Calculated properties

[r²SCAN+rVV10] bare (110)-oriented tantalum surface, surface Ta atom (bonded to 10 Ta, and to 2 O of the adsorbate; level with the adsorbate-free surface's top heavy atom) beside intact adsorbed hexafluoroacetylacetone (enol), adsorbed at an areal density of 0.81/nm²: length of the shortest tantalum–tantalum bond = 2.74 Å, upper end of the Ta–Ta bond-length range = 3.58 Å, shortest Ta–O_ads bond distance = 2.13 Å, longest Ta–O(ads) bond length = 2.30 Å